Simulation summary

| compound | symmetry | case | functional | remark | result |
|---|---|---|---|---|---|
| BaSrBi4O12 | C2/m | +1.6% biaxial strain in the (001) plane | PET-OMat-S (machine-learned potential) | - | energy relative to the unstrained cell 2.233 meV/atom; mean in-plane stress, positive in tension 1.274 GPa |
| Ti2CoPt2CuAl2 | P-4m2 | +4.5% shear deformation between [001] and [100] | PET-OMat-S (machine-learned potential) | not the ground state | energy relative to the unstrained cell 7.531 meV/atom; shear stress 3.773 GPa |
| HfScIr2 | P42/mmc | +1.2% uniaxial strain along [100] | r²SCAN | - | energy relative to the unstrained cell -6.521 meV/atom; uniaxial stress, positive in tension -2.007 GPa |
| chalcopyrite AgAlS2 | I-42d | +1% biaxial strain in the (100) plane | r²SCAN | - | energy relative to the unstrained cell 0.862 meV/atom; mean in-plane stress, positive in tension 0.671 GPa |